Computed values

Compound  Space group  System  Method  Average tensile surface stress (τ_11 + τ_22)/2 [N/m]
Cu3AsO4  P-43m  (331) surface, ending in 2 O over CuAs (out of Cu3As) and O and, on the other side, ending in 2 Cu (out of Cu3As) over O and O  r²SCAN  1.7
Lu2O7Ta2  Fd-3m  (100) surface plane, top layer 3 O (out of 5 O), then O and, on the other side, top layer 2 O (out of 5 O), then O  r²SCAN  1.1